Computed values

Calculations on a neutral As vacancy (VAs) (site 1 of 2) in monoclinic lithium monoarsenide (P2₁/c) (32-atom cell, Li-rich) with GGA-PBEsol yield a formation enthalpy of 0.2 eV. Calculations on a N dopant on an O site (NO) (site 1 of 2) in tetragonal KNaWO₂F₄ (P4/nmm) (12.5% N) with GGA-PBEsol yield a net magnetic moment of the simulation cell (spin only) of 1 μ_B and a max. atomic spin moment ms of 0.480 μ_B. With r²SCAN, we obtain for an Al dopant on an In site (AlIn) (site 1 of 2) in trigonal ScIn₄GaN₆ (P3) (1 in 12) a unit-cell parameter a of 5.988 Å, a lattice constant c of 5.518 Å, a mean distance between the dopant and its 4 nearest neighbours of 1.920 Å and a volumetric strain based on volume per atom of -2.243 %. With LDA (VWN), we obtain for an Al dopant on a Sn site (AlSn) in trigonal URuSn (P31m) (1 in 9) a density of states N(E) averaged over approximately EF ± 0.4 eV of 1.939 states/eV per atom, a spin polarization near the Fermi level of 53.52 %, a net magnetic moment of the simulation cell (spin only) of 11.28 μ_B and a max. atomic spin moment ms of 1.420 μ_B. Calculations on CsRb2OsO4 (I-4m2) with GGA-PBEsol yield a density of states N(E) averaged over approximately EF ± 0.4 eV of 0.443 states/eV per atom, a spin polarization near the Fermi level of 63.93 % and a max. atomic spin moment ms of 0.423 μ_B. Calculations on a neutral Ba vacancy (VBa) in rhombohedral Ba₂Mg₁₇ (R-3m) (38-atom cell, Ba-rich) with PBEsol+D3(BJ) (remark: doubtful: it includes the strain energy of another functional's geometry) yield a formation enthalpy of 3.4 eV. With HSE, we obtain for an In dopant on a Si site (InSi) in β-lutetium disilicate (1 in 8) a unit-cell parameter a of 6.740 Å, a unit-cell edge length b of 8.999 Å, a lattice constant c of 4.829 Å, a mean distance between the dopant and its 4 nearest neighbours of 2.001 Å and a volumetric strain based on volume per atom of 3.076 %. With GGA-PBEsol, we obtain for a neutral Ir vacancy (VIr) (next to 10 Ir and 2 Nb) in tetragonal NbIr₈ (I4/mmm) (27-atom cell) a density of states N(E) averaged over approximately EF ± 0.4 eV of 0.960 states/eV per atom. Calculations on monoclinic Na₂ZnPH (P2₁/m) with r²SCAN yield an atomic volume of 17 A^3/atom. With HSE, we obtain for orthorhombic TaV₃Pt₄ (Fmm2) an atomic volume of 14 A^3/atom. Calculations on a neutral Y-on-In antisite defect (YIn) in CsCl-type YIn (32-atom cell) with LDA yield a density of states N(E) averaged over approximately EF ± 0.4 eV of 0.800 states/eV per atom. With HSE, we obtain for an As dopant on a Sn site (AsSn) (site 2 of 2) in tetragonal ScRu₄Sn₃ (I4/mmm) (1 in 12) a density of states N(E) averaged over approximately EF ± 0.4 eV of 0.162 states/eV per atom. With HSE, we obtain for rhombohedral In₅Ga₃P₄As₄ (R3m) a calculated largest gap near EF of 0.692 eV and a calculated E_LUMO − E_HOMO of 0.692 eV. Calculations on a Ga dopant on a Si site (GaSi) (site 1 of 2) in y-YPS (1 in 8) with GGA-PBEsol yield a net magnetic moment of the simulation cell (spin only) of 1 μ_B and a max. atomic spin moment ms of 0.108 μ_B. Calculations on tetragonal Co₂AgCu (I4/mmm) with HSE yield a calculated band gap of 0.0 eV. With LDA, we obtain for triclinic PdSnS₄ (P-1) an atomic volume of 19 A^3/atom.